Calculated properties

binary-encounter-Bethe (BEB) theory on G0W0 levels//ωB97X-D3(BJ) predicts that gaseous SiH2(OH) (name: dihydrido(hydroxo)silicon) (remark: not checked against measurements) has an electron-impact ionization rate coefficient (Maxwellian electrons, kT = 2 eV) of 2.4e-16 m³/s, an electron-impact ionization rate coefficient (Maxwellian electrons, kT = 3 eV) of 1.6e-15 m³/s, an electron-impact ionization rate coefficient (Maxwellian electrons, kT = 5 eV) of 9.3e-15 m³/s and an electron-impact ionization rate coefficient (Maxwellian electrons, kT = 10 eV) of 4.5e-14 m³/s.

HSE06-D3(BJ)//r2SCAN+rVV10 with a CCSD(T) cluster correction gives the etch step (*C)3Si• + CH3Cl(g) → (*C)3SiCl + CH3(g) (the dangling bond taking Cl from CH3Cl) on (0001) face of 4H-SiC with one hydrogen atom bonded to every surface silicon atom (0.98 nm² surface cell) (remark: this method missed its lab check on barriers; on the hexagonally stacked one of this polytype's two terraces; semilocal DFT tends to lower or remove radicals' barriers) an activation barrier (from the adsorbed state) of 0.25 eV, a transition-state energy (relative to the separated reactants) of 0.05 eV, a reverse barrier (from the adsorbed products) of 1.46 eV and an overall barrier (largest rise from any state to a later one, desorption included) of 0.25 eV.

PBEsol ΔSCF on r2SCAN+rVV10 geometries gives a C atom (in C2H6In; bonded to 3 H and In; one of 2 alike) of the adsorbed product of the step InMe3 → InMe2* + Me* on (0001) face of ruthenium with 25% of its hcp hollows filled by oxygen in a 2×2 superstructure (θ = 0.99 nm⁻²) (remark: not checked against measurements; the product may have lower forms) a core-level C 1s binding-energy shift (relative to C bonded to 3 H and In in gaseous InMe3, after adding the adsorbate-free surface's work function) of 0.20 eV.

harmonic transition-state theory on optB88-vdW//rev-vdW-DF2 gives the reaction Al(CH3)2Cl* → Al(CH3)2* + Cl* on Co(0001) (remark: the same calculation in rev-vdW-DF2 missed its lab check on barriers; it probably has a faster way to split; only an estimate, as no saddle converged; a reactant or product has no intact minimum; further bonds break past the saddle) a log10 of the backward rate constant in s⁻¹ (300 °C, per site at unit coverages) of 1.3.

r2SCAN on r2SCAN+rVV10 geometries predicts that an F atom (bonded to C; F-C 1.33 Å; one of 6 alike) of intact adsorbed octafluorocyclobutane on bare (0001) β-Si3N4 (θ = 0.67 nm⁻²) (remark: the surface is metastable, as it has a lower form; at best metastable, as a reacted form is lower; less sure, as electrons probably drifted into a level that the hole pulls down) has a Bader charge of F (with the core hole, counting its charge) of 0.08 e and an adsorbate's gain of Bader electrons with the core hole (which overstates the charge transfer) of 0.12.

harmonic transition-state theory on RPBE//rev-vdW-DF2 predicts that the reaction CH2CC* → CHCC* + H* on Al-terminated D023-ZrAl3(110) (remark: a lower minimum than the products' lies just after the saddle) has a log10 of the backward rate constant in s⁻¹ (300 °C, per site at unit coverages) of 3.0.

r2SCAN+rVV10//rev-vdW-DF2 predicts that the loss of one F atom from adsorbed MoOF4 to the Mo(110) surface, leaving MoOF3* and F*, at a C2H5 precoverage of 3.6 per nm² (surface cell area 1.12 nm²) (remark: the same calculation in rev-vdW-DF2 missed its lab check on clean surfaces' barriers; the barrier may be too high, as the path starts above the reactants' lowest state) has an energy of the transition state relative to the gas-phase reactant of -3.57 eV and an energy of the transition state less that on the clean surface, both relative to the gas of 0.53 eV.

r2SCAN with a full core hole predicts that an O atom (of a hydroxyl; neighbours Ga at 1.92 Å (which has 5 O), Zn at 2.00 Å (4 O), In at 2.35 Å (6 O); H at 1.008 Å; 1.01 Å from the defect) at interstitial H (charge +1; as a hydroxyl; nearest metals Zn at 2.4 Å, Ga at 2.4 Å, Zn at 2.6 Å, In at 2.7 Å and Ga at 2.8 Å) in amorphous In-Ga-Zn oxide (In:Ga:Zn = 1:1:4) (1 eV broadening, energy scale calibrated to ZnO's measured peak) (remark: not checked against measurements; a learned potential made the glass; includes a lasting rearrangement of the glass) has a peak cross-section of the O K-edge absorption (1st of 3 peaks) of 0.98 Mb, a peak cross-section of the O K-edge absorption (2nd of 3 peaks) of 1.53 Mb and a peak cross-section of the O K-edge absorption (3rd of 3 peaks) of 0.41 Mb.

r2SCAN+rVV10 gives a gain peak (mostly the O-H stretch of hydrogen-bonded OH bonded to Si) in the infrared difference spectrum (after less before, reacting groups only, field normal to the surface, 20 cm-1 line width) of the step O-HfI3* + H2S → O-HfI2(SH)* + HI (earlier: HfI4 binds at O-H and loses I as HI) on Q³ α-cristobalite SiO2(101) surface (4.9 SiOH nm⁻²) (cell area 1.6 nm²) (remark: not checked against measurements; the product may have lower forms) an infrared intensity gained (per cell, as that of one line of the same height) of 210 km/mol.

r2SCAN meta-GGA predicts that Ge solute in orthorhombic dinickel silicide (Ni2Si) (Pnma, no. 62) (Δμi ≤ 0 and vacancy E_f ≥ 0 as the only bounds on the rich limits, no limits from other compounds) (remark: this method missed its lab check) has an equilibrium activation energy of diffusion by Ni vacancies, from its most stable site (Ni-rich) of 5.34 eV and an equilibrium activation energy of diffusion by Ni vacancies, from its most stable site (Si-rich) of 2.18 eV.

PBEsol on HSE06 geometries predicts that an Y–Si defect pair (Y_Hf–Si_Hf) in tetragonal hafnium(IV) silicate (HfSiO4) (I41/amd, no. 141) (charge -2, spin 1/2, about C1 symmetry, nucleus: O with 1 Si at 1.60 Å and 1 Hf at 2.13 Å, 2.48 Å from the atom with the most spin) has an isotropic ¹⁷O hyperfine coupling a of -73.5 MHz, an axial ¹⁷O hyperfine coupling b (A∥ = a + 2b) of -6.56 MHz, a quadrupole coupling eQVzz/h of ¹⁷O of -2.31 MHz and a net spin on the atom (in its Voronoi cell) of 0.059 electrons.

LAK on r2SCAN geometries predicts that Cd-doped InAlP2 (P-4m2, 3.12% of In sites substituted, 3.4×10²⁰ cm⁻³) (ordered alloy, periodically repeated neutral dopants, lattice constants fixed at the undoped r2SCAN values, no SOC) (remark: the same calculation in HSE06 missed its lab check) has an optical effective mass along c (undoped host with as many holes in rigid bands) of 0.749 m_e and an optical effective mass perpendicular to c (undoped host with as many holes in rigid bands) of 0.591 m_e.